Computed values

formula; case; theory; remark; elastic stiffness C11 [GPa]; elastic stiffness C12 [GPa]; elastic stiffness C13 [GPa]; elastic stiffness C33 [GPa]; elastic stiffness C44 [GPa]
wurtzite GaN with Li on 16.7% of the cation sites and Ta on 16.7% of the cation sites; stress-free, one quasi-random Ga32Li8Ta8N48 cell, single domain; r2SCAN+rVV10; not checked against measurements; 249; 113; 85; 187; 73